| crystal | system | functional | remark | back-bond scission count per cell |
|---|---|---|---|---|
| initially bare 4H-SiC(112̄0) after adsorption of 0.9 HF per nm² | 1.07 nm² cell | r2SCAN+rVV10 | - | 0 |
| I-covered Al(100) at a coverage of 9.4 I atoms/nm², starting from the clean surface | 1.27 nm² cell | r2SCAN+rVV10 | a rebuilt layer, which a real surface needn't reach | 38 |
| β-Si₃N₄(101̄0) after exchange of 0.8 N/nm² for Br at a Br:N ratio of 3:1, starting from the bare surface | 1.32 nm² cell | r2SCAN+rVV10 | a rebuilt layer, which a real surface needn't reach | 3 |
| Cl-covered Au(100) at a coverage of 8.9 Cl atoms/nm², starting from the clean surface | 1.34 nm² cell | r2SCAN+rVV10 | a rebuilt layer, which a real surface needn't reach | 7 |